Simulation summary

[HISS] (11-20) Sr2CN2F2 surface (P-3m1), d_slab = 4.0 Å: electron affinity = 1.12 eV
[PBEsol] (100) Ge-III surface, H-terminated 8.9 Å slab: electron affinity = 3.96 eV
[r2SCAN+D3(BJ)] Cd3Hg2S4Se (I-4m2), (100) surface, 6.3 Å film: electron affinity = 4.30 eV
[LDA] (010) LiAuS2 surface (C2/m), d_slab = 12.4 Å: electron affinity = 4.64 eV
[r2SCAN] In3AlN2As2 (Cm), (010) surface, 7.3 Å film: electron affinity = 4.51 eV
[LDA] At2Br (C2), 2D sheet, 3-layer: electron affinity = 5.50 eV
[PBEsol] (11-20) RbGaSbH surface (P3m1), d_slab = 8.7 Å: electron affinity = 2.78 eV
[LDA] CaPb2Te3 (Immm), (010) surface, 12.8 Å film: electron affinity = 3.61 eV
[r2SCAN] (010) InAl3P4 surface (Cm), d_slab = 5.9 Å: electron affinity = 4.31 eV
[PBEsol] (010) Pb4SSeTe2 surface (Cm), d_slab = 6.6 Å: electron affinity = 4.07 eV
[r2SCAN] (10-10) ZnTe surface (P6_3mc), d_slab = 3.7 Å: electron affinity = 3.27 eV [lab value: ZnTe (zincblende, F-43m): electron affinity = 3.53 eV]
[AM05] (11-20) LiSrP surface (P6_3/mmc), d_slab = 6.5 Å: electron affinity = 2.46 eV
[PBEsol] (001) LaFeF6 surface (Fm-3m), d_slab = 8.5 Å: electron affinity = 6.03 eV
[BLYP] LiLa2O3H (Immm), (010) surface, 9.3 Å film: electron affinity = 1.53 eV
[HSE06] (010) KCl2 surface (C2/m), d_slab = 6.5 Å: electron affinity = 2.54 eV
[HSE06] (100) FeBi2F8 surface (C2/m), d_slab = 9.3 Å: electron affinity = 2.56 eV
[HISS] (100) CdHg2Zn2Te5 surface (I-4m2), d_slab = 8.9 Å: electron affinity = 3.75 eV
[r2SCAN] SiAsS, neutral vacant As site (VAs) in a sheet, periodic cell with 36 atoms: electron affinity = 4.79 eV
[rev-vdW-DF2] (010) GaAl4P2Sb3 surface (Cm), d_slab = 4.2 Å: electron affinity = 3.83 eV
[mBEEF] PbGe2Br6 (C2/m), 2D sheet, 2-layer: electron affinity = 4.23 eV
[SOGGA] (11-20) WTi2SiC4 surface (P3m1), d_slab = 6.5 Å: electron affinity = 3.75 eV
[r2SCAN] Hf3TiSe8, 2D sheet: electron affinity = 5.35 eV
[HSE06] (110) Al3PAsSb surface (C222_1), d_slab = 11.0 Å: electron affinity = 3.88 eV
[r2SCAN+D4] (0001) La2O3 surface (R-3c), d_slab = 10.3 Å: electron affinity = 0.55 eV [lab value: La2O3 (P-3m1): electron affinity = 1.9 eV]